DFT results

GGA-PBEsol run on BaCa2LaNi (P4/mmm, tetragonal), neutral calcium on the lanthanum site (Ca(La)), 30-atom cell, from the pure elements finished: defect formation enthalpy ΔHf = 0.17 eV
GGA-PBEsol run on SrRh5P2 (Immm) finished: formation energy per atom = -0.74 eV/atom